Simulation summary

Q: What does MACE-MPA-0 (machine-learned potential) give for Si3N2O3 (#36)?
A: The volume is 9 Å³/atom.

Q: What does DFT-PBE give for SnZnNa (#194)?
A: The volume is 23 Å³/atom.